Ca2Pd6P in R-3m, #166 | DFT-r2SCAN | unscreened Drude ħω_p: 3.38 eV | lowest-energy plasmon: 10.68 eV | −ε′/ε″ (633 nm): 0.02 | solar absorptance αs (opaque): 46 % | luminous transmittance T_lum for a 10 nm thin film: 34 % | width of the energy range where the principal components of Re ε differ in sign: 0.00 eV
Cr3B7O13Br in F-43c, #219 | r2SCAN+U | average Cr Bader charge: 1.51 e | average B Bader charge: 2.43 e | average O Bader charge: -1.60 e | average Br Bader charge: -0.77 e